First-principles data

Calculations on Y2Pd5Si2 in P4/mmm, #123 with DFT-HSE06 yield a computed E_g of 0.0 eV.